Calculated properties

When GaAl7Sb7As in Pmm2, orthorhombic is calculated with r2SCAN50 (remark: doubtful: it includes the strain energy of another functional's geometry), the mixing energy relative to GaAl7As8 and GaAl7Sb8 in the Pmm2 structure is 23.98 meV per atom.